Simulation summary

Pd3Se8 in R-3 / DFT (r2SCAN) / calculated electronic band gap 0.00 eV
orthorhombic Ta2WO8 in Pma2 / DFT (r2SCAN) / volume per atom 13.1 Å³/atom